Simulation summary

crystal	space group	case	functional	remark	result
Mg3CdTe4	P-43m	Ta on Mg's site, an ordered alloy	DD-RSH-CAM	spin-orbit coupling matters here, and is left out; less sure for a partly filled d or f shell	(+3/+2) defect level above the top of the valence band 0.33 eV; (+3/+2) defect level below the bottom of the conduction band 3.02 eV; (+2/+1) defect level above the top of the valence band 0.81 eV; (+2/+1) defect level below the bottom of the conduction band 2.55 eV; (+1/0) defect level above the top of the valence band 2.44 eV; (+1/0) defect level below the bottom of the conduction band 0.91 eV
quartz (SiO2)	P3221, trigonal	C-As pair (C_O–As_Si), spin-polarized, total moment 0 μB at charge state +1 and 1 μB at charge state 0	r²SCAN	it has rearranged away from the named sites; the same atoms are lower as another defect; this method missed its lab check	(+1/0) defect level above the top of the valence band 2.09 eV; (+1/0) defect level below the bottom of the conduction band 4.52 eV
A-type La2O3	-	vacancy-Hf pair (Va_La–Hf_La), minimum-energy configuration at every charge state	r²SCAN	not checked against measurements	(-2/-3) defect level above the top of the valence band 4.19 eV; pressure coefficient of the (-2/-3) transition level relative to the valence band maximum -2 meV/GPa; pressure coefficient of EC − ε(-2/-3) 4 meV/GPa
4H-SiC	P63mc, hexagonal	F-Be pair (F_i–Be_Si), minimum-energy configuration at every charge state	r²SCAN	the pair may not be bound; its two charges lie on unlike sites or axes; not checked against measurements	(-1/-3) defect level above the top of the valence band 2.33 eV; pressure coefficient of the (-1/-3) transition level relative to the valence band maximum 4 meV/GPa; pressure coefficient of EC − ε(-1/-3) -1 meV/GPa
corundum (Al2O3)	-	Bi on the Al site, spin-polarized, total moment 1 μB at charge state +1 and 0 μB at charge state 0	DD-r2SCAN	-	(+1/0) defect level above the top of the valence band 3.80 eV; (+1/0) defect level below the bottom of the conduction band 6.35 eV
W-substitutional P in freestanding ML 2H-WSe2	-	-	r2SCAN+rVV10+SOC	such values missed their lab check	(-1/-2) defect level above the top of the valence band 2.03 eV; (-1/-2) defect level below the bottom of the conduction band -0.62 eV; ε(-1/-2) − E_vac -3.06 eV
bixbyite In2O3	Ia-3	Ti on In's site next to a vacancy of In, on the In site with 6 O neighbours at a mean 2.18 Å and the In site with 6 O neighbours at a mean 2.19 Å, net spin 2 μB at charge +2 and 1 μB at charge +1	HSE06	the same atoms are lower as another defect	(+2/+1) defect level above the top of the valence band 0.54 eV; (+2/+1) defect level below the bottom of the conduction band 2.06 eV
ζ-Nb2O5	-	Pt in an interstitial position	DD-RSH-CAM	a lower state may be missing; spin-orbit coupling matters here, and is left out; less sure for a partly filled d or f shell; a charge may not be stable; this method missed its lab check	(+5/+4) defect level above the top of the valence band 1.06 eV; (+5/+4) defect level below the bottom of the conduction band 3.75 eV
luzonite Ga0.75Al0.25As	-	Si in an interstitial position, atomically ordered alloy	r2SCAN with HSE06 band edges	a lower state may be missing	(+2/0) defect level above the top of the valence band 0.85 eV; (+2/0) defect level below the bottom of the conduction band 0.82 eV
C	Fd-3m	As on C's site next to interstitial C, in its lowest form at each charge	r²SCAN	the spin is unsure	(+1/0) defect level above the top of the valence band 0.91 eV; pressure coefficient of the (+1/0) transition level relative to the valence band maximum -2 meV/GPa; pressure coefficient of EC − ε(+1/0) 7 meV/GPa
wurtzite GaN	P63mc	B on Ga's site next to Mg on Ga's site, in its lowest form at each charge	HSE06	not checked against measurements	(0/-1) defect level above the top of the valence band 0.64 eV; pressure coefficient of the (0/-1) transition level relative to the valence band maximum -43 meV/GPa; pressure coefficient of EC − ε(0/-1) 81 meV/GPa
ordered Hf0.5Zr0.5O2	P-1, triclinic	Er on the Zr site, atomically ordered alloy	HSE06	a charge may not be stable; the host's gap may be too narrow; not checked against measurements; 4f levels left out	(+1/-1) defect level above the top of the valence band 0.86 eV